{"formula": "Hf4PtSi5", "sg": "P42/nmc", "xc": "DFT (r2SCAN)", "heat of formation [eV per atom]": -0.7}
{"formula": "K₂CoO₃", "sg": "Cmce", "xc": "hybrid DFT (HSE06)", "heat of formation [eV per atom]": -1.3}
{"formula": "Ti3Cr3Ge2Si", "sg": "P-62m", "xc": "DFT (r2SCAN)", "heat of formation [eV per atom]": -0.5}
{"formula": "RhOSe", "sg": "P2₁/c", "xc": "r2SCAN+rVV10", "heat of formation [eV per atom]": -0.6}
{"formula": "Nb₂RuTe₆", "sg": "C2/m", "xc": "r2SCAN+rVV10", "heat of formation [eV per atom]": -0.4}
{"formula": "CaAgSe₂", "sg": "Fd3̄m", "xc": "DFT (r2SCAN)", "heat of formation [eV per atom]": -1.0}
{"formula": "Ba₂NiGe₂P₅", "sg": "P2₁/c", "xc": "DFT (r2SCAN)", "heat of formation [eV per atom]": -0.7}
{"formula": "Sc₄MoN₄", "sg": "P4/nmm", "xc": "DFT (r2SCAN)", "heat of formation [eV per atom]": -1.9}
{"formula": "Na₃Sr₅Nb₄V₄O₂₄", "sg": "C2", "xc": "DFT (r2SCAN)", "heat of formation [eV per atom]": -2.9}
{"formula": "ZnMnO2", "sg": "P3m1", "xc": "r2SCAN+U", "heat of formation [eV per atom]": -1.8}
{"formula": "Be3P2", "sg": "P63mc", "xc": "DFT (r2SCAN)", "heat of formation [eV per atom]": -0.3}
{"formula": "B2S3", "sg": "C2", "xc": "DFT (r2SCAN)", "heat of formation [eV per atom]": -0.5, "observed": "B2S3 (amorphous): formation enthalpy -58.4 kcal/mol (298.15 K, glass)"}
{"formula": "MgNb₂O₄", "sg": "P3̄1m", "xc": "DFT (r2SCAN)", "heat of formation [eV per atom]": -2.7}
{"formula": "YIn₃O₃", "sg": "P4/nmm", "xc": "DFT (r2SCAN)", "heat of formation [eV per atom]": -1.8}
{"formula": "Sc₂Ti₃Be₂B₈N₂", "sg": "P3̄m1", "xc": "DFT-PBEsol", "heat of formation [eV per atom]": -1.1}
{"formula": "HfSi₂N₄", "sg": "R3̄m", "xc": "DFT (r2SCAN)", "heat of formation [eV per atom]": -1.3}